Task: estimate the r2SCAN result for a (11-20) slab of MoSi3C4 in P3m1 (d_slab = 7.7 Å).
Answer: work function φ 4.72 eV

Task: estimate the PBEsol result for a (1 1 0) slab of WMoN in I41md (d_slab = 7.5 Å).
Answer: work function φ 4.34 eV